Computed values

| crystal | space group | case | functional | remark | result |
|---|---|---|---|---|---|
| WIr | - | (110) slab, about 8 Å thick, with Rh for the outermost Ir | LDA | - | electronic density of states near the Fermi level (within about 0.2 eV) 0.862 states/eV per atom |
| SrIr₄Ga₂Ge₄ | - | (001) slab, about 9 Å thick (on the ordered crystal's own axes) | r²SCAN | - | electronic density of states near the Fermi level (within about 0.2 eV) 0.372 states/eV per atom |
| rhombohedral Sc₂Pd₃Sn₂ | No. 160 | - | HISS | - | electronic density of states near the Fermi level (within about 0.2 eV) 0.491 states/eV per atom |
| tetragonal PdNi₃ | No. 123 | (110) surface plane, 7.3 Å film | r²SCAN | - | electronic density of states near the Fermi level (within about 0.2 eV) 1.280 states/eV per atom; spin polarisation near the Fermi level -78.11 %; highest spin magnetic moment among all atomic sites 0.878 Bohr magnetons |
| Pd3Cu | Pm-3m | (311) surface, 11.5 Å film | HISS | doubtful | electronic density of states near the Fermi level (within about 0.2 eV) 0.606 states/eV per atom |
| rhombohedral Rh₃In₄ | No. 166 | - | GGA-PBEsol | - | electronic density of states near the Fermi level (within about 0.2 eV) 0.499 states/eV per atom; Voigt–Reuss–Hill shear modulus 54.57 GPa; aggregate Young's modulus Y (VRH) 145.0 GPa; elastic stiffness coefficient c11 225.2 GPa; elastic stiffness coefficient c12 111.8 GPa; elastic stiffness coefficient c13 93.49 GPa |
| NiCu | C2/m | (001) surface, 3.8 Å film | r²SCAN | - | electronic density of states near the Fermi level (within about 0.2 eV) 0.980 states/eV per atom; spin polarisation near the Fermi level -67.68 %; highest spin magnetic moment among all atomic sites 0.609 Bohr magnetons |
| rhombohedral Lu₂PbCl₂ | No. 166 | - | r2SCAN+D3(BJ) | - | electronic density of states near the Fermi level (within about 0.2 eV) 0.116 states/eV per atom |